Formula  System  Theory  Remark  Atomic s spin population ρ_s in the PAW sphere [electrons]
glassy InGaZnO4  H atom (neighbours Zn at 1.80 Å (which has 4 O); nearest O at 2.31 and 2.42 Å) with the most spin in its sphere at interstitial H (charge 0; as H on metal; nearest metals Zn at 1.8 Å, Ga at 2.5 Å, Ga at 2.6 Å, Ga at 2.8 Å and Zn at 2.9 Å)  DFT (r2SCAN)  a learned potential made the glass; the structure isn't a minimum in HSE06; this form is never the stable one in HSE06  0.278